Relaxed structures from a DFT study of O on P's site at the Ga core of the 30° Shockley partial in GaP (F-43m)

They can include metastable forms and reference structures, such as a clean host or a free molecule. Learned potentials proposed many of the starting structures, and made any amorphous part.

The defect in the dipole's cell (Ga288OP287, charge -1), relaxed in r2SCAN:
576
Lattice="20.6184 -18.908 0.9328 19.5518 18.908 -0.8187 0 0 15.4207" pbc="T T T"
P 12.015 9.054 -0.365
Ga 27.625 9.832 -0.268
Ga 14.254 9.857 -0.26
P 14.268 12.231 -0.266
P 16.538 5.894 -0.186
Ga 25.448 6.673 -0.187
P 18.743 9.031 -0.168
P 25.415 9.031 -0.197
Ga 20.97 9.815 -0.156
Ga 16.515 12.99 -0.158
P 21.079 2.741 -0.067
Ga 16.603 3.539 -0.116
Ga 23.298 3.528 -0.086
P 23.23 5.887 -0.143
Ga 18.771 6.673 -0.149
P 20.968 12.175 -0.127
Ga 23.188 12.96 -0.147
P 23.207 15.32 -0.076
P 16.569 15.353 -0.086
Ga 21.197 0.383 0.044
Ga 18.811 16.141 -0.038
P 12.472 -0.439 0.141
Ga 14.63 0.398 0.051
Ga 25.856 -2.744 0.212
Ga 12.495 -2.805 0.279
P 30.437 -3.444 0.365
Ga 10.317 -6.054 0.457
Ga 30.416 -5.827 0.455
P 10.346 -3.738 0.459
P 8.07 -6.734 0.574
Ga 5.858 -2.789 0.688
Ga 32.705 -2.661 0.729
P 5.896 -0.411 0.823
Ga 3.743 0.424 0.927
P 39.586 -0.396 1.042
Ga 37.366 0.409 1.084
P 32.843 -0.316 1.188
P 4.05 2.772 1.158
Ga 6.319 3.543 1.218
P 6.381 5.905 1.316
Ga 33.159 3.654 1.49
P 33.194 5.995 1.51
Ga 8.636 6.665 1.492
Ga 10.895 9.865 1.54
P 9.208 -0.597 1.619
P 10.984 2.699 1.621
P 30.953 2.907 1.638
P 13.162 5.894 1.645
Ga 28.762 6.741 1.634
P 28.744 9.086 1.646
Ga 13.214 3.533 1.726
P 26.565 5.902 1.735
Ga 15.4 6.686 1.719
P 15.382 9.05 1.681
Ga 17.619 9.828 1.75
Ga 24.305 9.811 1.739
P 17.733 2.743 1.834
P 24.416 2.746 1.847
Ga 19.958 3.527 1.849
Ga 26.626 3.537 1.792
P 19.892 5.885 1.787
Ga 22.117 6.669 1.785
P 22.084 9.028 1.769
P 17.629 12.19 1.773
P 24.296 12.17 1.764
Ga 19.86 12.974 1.806
P 28.89 -0.389 1.91
Ga 24.558 0.386 1.941
P 19.904 15.336 1.883
Ga 22.131 16.131 1.876
P 15.658 -0.398 2.031
P 22.34 -0.403 1.973
Ga 11.302 0.376 1.994
Ga 17.874 0.39 1.989
P 18.001 -16.134 2.135
Ga 20.224 -15.346 2.096
P 20.245 -3.54 2.103
Ga 15.783 -2.756 2.132
Ga 22.473 -2.76 2.102
P 20.293 -12.981 2.171
Ga 15.866 -12.17 2.237
Ga 22.522 -12.197 2.177
P 22.551 -9.834 2.202
Ga 24.787 -9.052 2.24
Ga 18.092 -9.037 2.208
P 18.072 -6.678 2.189
P 24.783 -6.689 2.212
Ga 20.298 -5.899 2.169
P 13.576 -3.555 2.224
P 26.985 -3.536 2.187
Ga 29.22 -2.71 2.222
P 15.87 -9.813 2.255
Ga 13.615 -5.915 2.269
Ga 27.021 -5.896 2.275
Ga 9.188 -2.886 2.311
Ga 30.939 0.641 2.258
P 29.279 -9.864 2.38
Ga 11.42 -9.065 2.387
P 11.405 -6.715 2.407
P 31.535 -6.665 2.417
Ga 6.958 -5.959 2.515
Ga 33.785 -5.891 2.602
P 6.973 -3.606 2.563
Ga 7.199 0.392 2.633
P 33.829 -3.527 2.658
Ga 36.093 -2.768 2.795
P 2.703 -0.406 2.854
Ga 0.496 0.403 2.906
P 36.318 -0.41 3.02
Ga 34.125 0.374 3.109
P 7.49 2.71 3.135
P 34.24 2.764 3.355
Ga 9.772 3.445 3.473
P 9.771 5.834 3.451
Ga 12.011 6.662 3.548
Ga 32.096 6.738 3.46
P 12.014 9.039 3.493
Ga 29.892 3.701 3.58
P 29.86 6.026 3.563
Ga 14.258 9.828 3.601
Ga 27.636 9.836 3.592
P 14.276 12.193 3.609
P 14.353 2.741 3.696
P 27.734 2.756 3.717
Ga 16.594 3.526 3.738
P 16.532 5.884 3.66
P 23.237 5.888 3.713
Ga 18.766 6.671 3.702
Ga 25.455 6.679 3.668
P 18.742 9.031 3.678
P 25.42 9.039 3.659
Ga 20.971 9.819 3.696
P 20.977 12.183 3.722
Ga 16.516 12.972 3.707
Ga 23.201 12.971 3.705
P 21.086 2.742 3.788
Ga 23.303 3.527 3.77
P 16.566 15.333 3.793
P 23.249 15.337 3.773
Ga 18.801 16.13 3.829
P 19.019 -0.401 3.911
P 25.616 -0.407 3.915
Ga 14.48 0.392 3.929
Ga 21.231 0.385 3.896
Ga 27.813 0.372 3.857
P 21.32 -16.139 4.02
Ga 23.558 -15.344 4.026
Ga 19.125 -2.758 4.023
P 12.233 -0.415 4.038
Ga 16.895 -15.346 4.083
P 16.959 -12.979 4.148
P 23.635 -12.982 4.108
Ga 19.18 -12.196 4.108
P 19.199 -9.831 4.132
Ga 21.426 -9.049 4.126
P 21.414 -6.688 4.106
Ga 16.958 -5.903 4.119
Ga 23.647 -5.909 4.126
P 23.595 -3.55 4.054
P 16.908 -3.544 4.056
Ga 12.441 -2.768 4.139
Ga 25.828 -2.759 4.084
Ga 25.877 -12.202 4.167
P 25.914 -9.835 4.182
Ga 14.762 -9.046 4.197
P 14.741 -6.69 4.181
P 28.173 -6.671 4.228
P 30.441 -3.449 4.217
P 12.546 -9.829 4.288
Ga 28.159 -9.047 4.282
Ga 10.261 -5.897 4.324
Ga 30.416 -5.836 4.311
P 10.221 -3.505 4.33
P 8.062 -6.716 4.433
Ga 5.927 -2.788 4.535
Ga 32.735 -2.73 4.611
P 6.161 -0.419 4.634
Ga 31.016 0.622 4.737
Ga 3.904 0.396 4.755
P 39.559 -0.409 4.931
Ga 37.358 0.397 5.006
P 4.073 2.757 5.007
P 33.064 -0.417 5.07
Ga 6.333 3.528 5.06
P 6.386 5.894 5.16
Ga 33.19 3.598 5.323
Ga 8.637 6.658 5.34
P 33.209 5.952 5.359
Ga 10.893 9.854 5.395
P 10.939 2.672 5.5
P 30.991 2.866 5.456
P 13.15 5.869 5.505
Ga 28.765 6.73 5.519
P 15.39 9.01 5.529
P 28.745 9.079 5.511
Ga 13.192 3.504 5.59
Ga 26.623 3.538 5.636
P 19.89 5.887 5.639
P 26.563 5.903 5.594
Ga 15.398 6.653 5.571
Ga 22.115 6.668 5.637
P 22.079 9.027 5.623
Ga 17.623 9.81 5.602
Ga 24.3 9.807 5.594
P 17.642 12.17 5.625
P 24.286 12.165 5.624
P 17.735 2.747 5.686
P 24.413 2.743 5.708
Ga 19.96 3.528 5.702
Ga 19.868 12.969 5.658
P 19.921 15.331 5.732
Ga 22.142 16.136 5.718
P 15.679 -0.403 5.829
P 29.079 -0.347 5.755
Ga 17.888 0.391 5.812
Ga 24.535 0.383 5.84
P 22.324 -0.406 5.853
P 17.982 -16.143 5.999
Ga 20.206 -15.348 5.96
P 20.284 -12.984 6.03
Ga 22.513 -12.194 6.035
P 18.069 -6.684 6.05
Ga 20.293 -5.904 6.029
P 13.578 -3.562 6.046
P 20.238 -3.544 5.966
P 26.999 -3.524 6.039
Ga 15.785 -2.761 5.972
Ga 22.464 -2.763 5.966
Ga 11.172 0.366 6.043
Ga 15.868 -12.184 6.097
P 15.87 -9.824 6.116
P 22.547 -9.832 6.058
Ga 18.089 -9.045 6.068
Ga 24.784 -9.05 6.098
P 24.785 -6.685 6.067
Ga 13.619 -5.922 6.109
Ga 27.026 -5.89 6.13
Ga 29.242 -2.691 6.077
P 29.277 -9.872 6.233
Ga 11.421 -9.075 6.216
P 11.408 -6.725 6.201
P 31.529 -6.678 6.274
Ga 6.948 -5.968 6.382
Ga 9.153 -2.883 6.378
Ga 33.784 -5.925 6.471
P 6.945 -3.62 6.456
P 33.824 -3.569 6.541
Ga 36.077 -2.778 6.671
P 2.726 -0.4 6.66
Ga 0.507 0.398 6.748
Ga 7.068 0.408 6.684
P 36.254 -0.418 6.926
P 7.452 2.735 7.011
P 9.147 -0.591 7.061
Ga 34.047 0.394 7.087
P 34.222 2.765 7.243
Ga 9.748 3.461 7.342
P 9.76 5.841 7.309
Ga 32.103 6.708 7.316
P 12.014 9.031 7.347
Ga 29.922 3.568 7.434
P 29.885 5.935 7.413
Ga 12.006 6.659 7.404
Ga 14.27 9.784 7.444
Ga 27.622 9.831 7.445
P 14.306 12.129 7.439
P 14.374 2.741 7.55
P 16.535 5.893 7.523
Ga 25.446 6.67 7.526
P 18.739 9.031 7.54
P 25.412 9.03 7.514
P 21.079 2.741 7.645
P 27.728 2.768 7.568
Ga 16.602 3.538 7.594
Ga 23.299 3.526 7.628
P 23.228 5.886 7.569
Ga 18.768 6.673 7.559
Ga 20.966 9.815 7.553
P 20.966 12.175 7.583
Ga 16.53 12.953 7.555
Ga 23.185 12.959 7.563
P 16.603 15.31 7.63
P 23.205 15.32 7.634
Ga 27.941 0.417 7.679
Ga 18.825 16.132 7.679
P 12.47 -0.439 7.85
P 18.981 -0.399 7.775
P 25.712 -0.394 7.754
Ga 14.628 0.397 7.76
Ga 21.202 0.382 7.764
P 21.315 -16.145 7.874
Ga 23.556 -15.351 7.874
P 16.89 -3.541 7.914
P 23.607 -3.543 7.908
Ga 19.11 -2.757 7.881
Ga 25.843 -2.751 7.937
Ga 16.885 -15.366 7.96
P 16.954 -12.993 8.011
P 23.631 -12.989 7.956
Ga 19.173 -12.203 7.969
Ga 25.876 -12.216 8.016
P 19.2 -9.837 7.99
P 25.909 -9.848 8.035
Ga 21.426 -9.05 7.984
P 14.725 -6.689 8.038
P 21.419 -6.688 7.962
Ga 16.945 -5.903 7.976
Ga 23.652 -5.904 7.981
Ga 12.493 -2.805 7.989
P 12.531 -9.833 8.141
Ga 28.152 -9.06 8.135
Ga 14.749 -9.05 8.053
P 28.162 -6.685 8.084
P 30.412 -3.479 8.074
Ga 10.314 -6.052 8.168
Ga 30.401 -5.855 8.167
P 10.344 -3.737 8.169
P 8.068 -6.734 8.285
Ga 5.856 -2.789 8.399
Ga 32.691 -2.754 8.466
P 5.892 -0.411 8.534
Ga 3.738 0.421 8.642
P 39.561 -0.405 8.795
Ga 37.316 0.376 8.897
P 4.046 2.769 8.87
Ga 6.315 3.539 8.929
P 32.913 -0.455 8.969
P 6.376 5.9 9.027
P 33.209 5.919 9.221
Ga 8.631 6.655 9.203
Ga 10.887 9.846 9.249
P 9.206 -0.597 9.325
P 10.982 2.697 9.332
Ga 33.211 3.544 9.27
Ga 28.768 6.728 9.339
P 30.982 2.849 9.372
Ga 13.213 3.53 9.437
P 13.161 5.889 9.359
P 26.567 5.901 9.445
Ga 15.402 6.675 9.438
P 15.385 9.033 9.408
P 28.746 9.077 9.35
Ga 24.301 9.812 9.449
P 17.729 2.746 9.546
Ga 26.631 3.536 9.506
P 19.888 5.887 9.497
Ga 22.113 6.67 9.495
P 22.08 9.029 9.479
Ga 17.621 9.818 9.466
P 17.634 12.177 9.496
P 24.293 12.17 9.474
Ga 19.862 12.969 9.521
P 24.42 2.744 9.56
Ga 19.956 3.529 9.559
P 19.91 15.329 9.602
Ga 22.133 16.129 9.591
P 15.655 -0.397 9.741
P 22.356 -0.401 9.693
P 28.976 -0.38 9.663
Ga 11.301 0.375 9.704
Ga 17.87 0.392 9.7
Ga 24.581 0.384 9.672
Ga 20.194 -15.362 9.82
P 20.244 -3.542 9.816
Ga 15.782 -2.756 9.842
Ga 22.472 -2.76 9.818
P 17.968 -16.159 9.878
P 20.281 -12.995 9.887
Ga 22.512 -12.205 9.89
P 22.546 -9.84 9.913
Ga 18.087 -9.046 9.92
P 18.071 -6.685 9.9
P 24.781 -6.691 9.923
Ga 20.295 -5.902 9.881
P 13.574 -3.556 9.933
P 26.989 -3.535 9.897
Ga 29.231 -2.717 9.949
Ga 15.858 -12.191 9.956
P 15.868 -9.829 9.966
Ga 24.782 -9.055 9.952
Ga 13.614 -5.917 9.977
Ga 27.02 -5.897 9.987
Ga 9.186 -2.884 10.02
Ga 31.075 0.583 10.035
P 29.273 -9.876 10.09
Ga 11.421 -9.069 10.09
P 11.404 -6.718 10.114
P 31.531 -6.694 10.122
Ga 6.955 -5.958 10.225
Ga 33.806 -6.006 10.282
P 33.887 -3.702 10.294
P 6.971 -3.605 10.273
Ga 7.201 0.392 10.341
Ga 36.109 -2.818 10.497
P 2.708 -0.409 10.573
Ga 0.499 0.395 10.631
P 36.171 -0.46 10.809
P 7.492 2.71 10.844
P 34.22 2.58 11.13
Ga 32.108 6.731 11.149
Ga 9.774 3.445 11.184
P 9.771 5.833 11.163
P 12.014 9.039 11.206
Ga 33.793 -0.31 11.307
Ga 29.9 3.692 11.283
P 29.869 6.02 11.264
Ga 12.011 6.663 11.261
Ga 14.258 9.826 11.328
Ga 27.635 9.837 11.294
P 14.275 12.186 11.335
P 14.352 2.742 11.408
P 27.741 2.762 11.431
P 16.53 5.887 11.383
P 23.235 5.89 11.421
Ga 18.765 6.671 11.417
Ga 25.454 6.681 11.375
P 18.742 9.03 11.398
P 25.419 9.041 11.367
Ga 20.97 9.818 11.41
P 20.978 12.18 11.438
Ga 16.515 12.967 11.427
Ga 23.201 12.97 11.418
P 21.084 2.744 11.496
Ga 16.592 3.529 11.454
Ga 23.301 3.53 11.478
P 16.566 15.322 11.517
P 23.251 15.335 11.487
Ga 18.796 16.127 11.541
P 19.016 -0.4 11.619
P 25.674 -0.397 11.64
Ga 14.477 0.393 11.639
Ga 21.227 0.387 11.603
Ga 27.892 0.383 11.599
P 21.317 -16.144 11.733
Ga 23.554 -15.344 11.737
Ga 19.124 -2.757 11.734
P 12.231 -0.414 11.748
Ga 16.806 -15.384 11.818
P 23.634 -12.982 11.818
Ga 19.165 -12.206 11.822
P 19.197 -9.837 11.844
Ga 21.424 -9.05 11.837
P 21.417 -6.687 11.816
Ga 16.958 -5.902 11.827
Ga 23.651 -5.905 11.837
P 16.908 -3.543 11.766
P 23.607 -3.544 11.766
Ga 12.44 -2.768 11.848
Ga 25.844 -2.753 11.797
P 16.948 -13.001 11.865
Ga 25.876 -12.199 11.877
P 25.916 -9.832 11.891
Ga 14.761 -9.044 11.902
P 14.741 -6.689 11.888
P 28.186 -6.661 11.933
P 30.502 -3.421 11.895
P 12.547 -9.833 11.985
Ga 28.162 -9.039 11.989
Ga 10.26 -5.896 12.029
Ga 30.433 -5.804 12.006
P 10.22 -3.504 12.038
P 8.061 -6.715 12.139
Ga 32.832 -2.572 12.065
Ga 5.928 -2.788 12.248
P 6.173 -0.42 12.344
Ga 3.92 0.396 12.461
P 39.541 -0.41 12.645
Ga 31.248 0.681 12.565
Ga 37.325 0.384 12.701
P 4.08 2.759 12.714
Ga 6.338 3.533 12.769
P 6.391 5.9 12.87
Ga 33.219 3.651 12.973
Ga 8.641 6.669 13.05
O 33.029 0.274 13.132
P 33.209 5.998 13.066
Ga 10.897 9.879 13.101
P 10.941 2.674 13.212
P 31.004 2.938 13.182
P 13.15 5.875 13.219
Ga 28.763 6.74 13.212
P 28.744 9.086 13.212
Ga 13.194 3.508 13.303
Ga 26.619 3.546 13.341
P 26.562 5.908 13.299
Ga 15.395 6.668 13.294
Ga 22.116 6.668 13.347
P 15.384 9.03 13.263
P 22.081 9.027 13.334
Ga 17.622 9.815 13.322
Ga 24.302 9.807 13.304
P 17.637 12.174 13.349
P 24.289 12.164 13.335
P 17.735 2.746 13.398
P 24.41 2.747 13.413
Ga 19.96 3.529 13.412
P 19.891 5.887 13.351
Ga 19.865 12.969 13.372
P 19.916 15.332 13.445
Ga 22.141 16.135 13.43
P 15.677 -0.402 13.538
P 29.2 -0.313 13.493
Ga 17.885 0.392 13.52
Ga 24.531 0.386 13.534
P 22.323 -0.404 13.554
P 17.981 -16.146 13.705
Ga 20.199 -15.346 13.666
P 20.287 -12.981 13.739
Ga 22.515 -12.19 13.744
Ga 20.297 -5.899 13.738
P 20.242 -3.54 13.675
P 27.039 -3.506 13.743
Ga 15.784 -2.76 13.681
Ga 22.469 -2.76 13.674
Ga 15.87 -12.16 13.796
P 15.874 -9.805 13.824
P 22.553 -9.826 13.767
Ga 18.093 -9.034 13.775
Ga 24.791 -9.041 13.807
P 18.072 -6.676 13.759
P 24.799 -6.675 13.776
Ga 13.619 -5.92 13.817
Ga 27.043 -5.874 13.834
P 13.578 -3.561 13.755
Ga 29.298 -2.666 13.76
Ga 11.174 0.367 13.755
P 29.284 -9.858 13.941
Ga 11.422 -9.071 13.913
P 11.408 -6.721 13.905
P 31.532 -6.647 13.976
Ga 6.95 -5.969 14.091
Ga 33.763 -5.818 14.148
Ga 9.155 -2.883 14.089
P 6.947 -3.621 14.167
P 33.781 -3.432 14.161
Ga 36.041 -2.735 14.362
P 2.743 -0.4 14.361
Ga 0.532 0.403 14.43
Ga 7.074 0.411 14.395
P 36.142 -0.362 14.598
Ga 33.949 0.602 14.72
P 7.456 2.74 14.721
P 9.151 -0.591 14.775
P 34.237 2.916 14.953
P 9.765 5.852 15.019
Ga 32.091 6.747 15.008
Ga 9.752 3.469 15.052
Ga 29.895 3.621 15.126
P 29.873 5.976 15.12
Ga 12.009 6.676 15.114
Ga 27.922 0.416 15.342
P 14.376 2.742 15.261
P 27.72 2.774 15.27
P 25.695 -0.389 15.444
P 18.978 -0.399 15.48
P 21.329 -16.139 15.572
Ga 23.567 -15.344 15.578
P 16.891 -3.538 15.623
P 23.618 -3.538 15.614
Ga 19.111 -2.756 15.589
Ga 16.916 -15.311 15.654
P 16.97 -12.951 15.713
P 23.64 -12.982 15.664
Ga 19.188 -12.179 15.675
Ga 25.884 -12.208 15.725
P 19.209 -9.818 15.698
P 25.918 -9.838 15.744
Ga 21.435 -9.04 15.693
P 14.726 -6.679 15.748
P 21.426 -6.679 15.67
Ga 16.947 -5.898 15.685
Ga 23.659 -5.898 15.688
P 12.526 -9.804 15.848
Ga 14.751 -9.038 15.76
Ga 28.161 -9.045 15.844
P 28.175 -6.667 15.793
